{"compound": "RaGdCuSe3", "space_group": "Cmcm", "method": "r2SCAN+rVV10", "principal EFG component V_zz at the Ra site [×10²¹ V/m²]": -5.24, "electric field gradient asymmetry η at the radium nucleus": 0.58, "principal EFG component V_zz at the Gd site [×10²¹ V/m²]": 3.14, "electric field gradient asymmetry η at the gadolinium nucleus": 0.70, "magnitude of the Gd quadrupole coupling constant [MHz]": 96.6, "maximum gadolinium nuclear quadrupole resonance (NQR) frequency [MHz]": 52.1}
{"compound": "cubic Laves phase PuCo2", "method": "DFT (r2SCAN)", "principal EFG component V_zz at the Pu site [×10²¹ V/m²]": 0.00, "principal EFG component V_zz at the Co site [×10²¹ V/m²]": -3.96, "electric field gradient asymmetry η at the cobalt nucleus": 0.00, "magnitude of the Co quadrupole coupling constant [MHz]": 40.2, "maximum cobalt nuclear quadrupole resonance (NQR) frequency [MHz]": 8.61}
{"compound": "Ba2MnPd3Sb4", "space_group": "P-4m2", "method": "r2SCAN+rVV10", "principal EFG component V_zz at the Ba site [×10²¹ V/m²]": 2.79, "electric field gradient asymmetry η at the barium nucleus": 0.57, "magnitude of the Ba quadrupole coupling constant [MHz]": 15.9, "maximum barium nuclear quadrupole resonance (NQR) frequency [MHz]": 8.36, "principal EFG component V_zz at the Mn site [×10²¹ V/m²]": 0.69, "electric field gradient asymmetry η at the manganese nucleus": 0.00}
{"compound": "Rh2CuB", "space_group": "Cmcm", "method": "DFT (r2SCAN)", "principal EFG component V_zz at the B site [×10²¹ V/m²]": -0.34, "electric field gradient asymmetry η at the boron nucleus": 0.30, "magnitude of the B quadrupole coupling constant [MHz]": 0.330, "maximum boron nuclear quadrupole resonance (NQR) frequency [MHz]": 0.168}